{"compound": "rhombohedral F6 Hf1 Pd1", "space_group": "R-3", "method": "r2SCAN+rVV10", "density [g/cm³]": 5.87, "energy above competing phases [meV/atom]": 59, "cohesive energy [eV/atom]": 5.11}
{"compound": "trigonal Eu2 H2 S1", "space_group": "P-3m1", "method": "DFT-r2SCAN", "density [g/cm³]": 5.93, "energy above competing phases [meV/atom]": 20, "cohesive energy [eV/atom]": 3.77, "states at Fermi level [per eV per atom]": 0.54}
{"compound": "tetragonal As6 Co4 K3 W2", "space_group": "I4/mmm", "method": "DFT-r2SCAN", "density [g/cm³]": 6.40, "cohesive energy [eV/atom]": 3.97, "states at Fermi level [per eV per atom]": 0.246}
{"compound": "tetragonal Sb1 Sr1 Zr1", "space_group": "I4/mmm", "method": "DFT-PBE", "density [g/cm³]": 5.59, "energy above competing phases [meV/atom]": 104, "cohesive energy [eV/atom]": 4.20, "states at Fermi level [per eV per atom]": 0.95}